Computed values

Within rev-vdW-DF2, the reaction Nb(CH3)3Cl2* → Nb(CH3)3Cl* + Cl* on Si-terminated NbSi2(10-12) precovered with 13.7 Si per nm² (1.53 nm² cell) (remark: the layer has a lower arrangement that the search missed; the barrier may be too high, as the path starts above the reactants' lowest state) is found to have a dTS(Nb-Cl), breaking bond of 3.13 angstrom, an abs(ν_imag) at the TS, rigid slab of 36 cm^-1, a net charge on the adsorbate at the saddle point (Bader partitioning) of -0.48 e and a change in forward activation energy on including zero-point energy of 0.04 eV.